| crystal | symmetry | method | minimum Ir–Si interatomic distance [Å] | minimum Ir–Ge interatomic distance [Å] | minimum Ca–Si interatomic distance [Å] |
|---|---|---|---|---|---|
| CaIrGe2Si | I4mm, tetragonal | r2SCAN meta-GGA | 2.28 | 2.46 | 3.22 |